Simulation summary

Q: What does HSE06 give for Al on Hf's site next to Zr on Hf's site in monoclinic HfO2 in P21/c (charge 0, spin 1/2, about C1 symmetry, nucleus: O with 3 Hf at 2.04 to 2.17 Å, 2.74 Å from the atom with the most spin) (remark: a lower, rearranged state exists)?
A: The net p-electron spin within the atom's projector augmented-wave sphere is 0.036 electrons.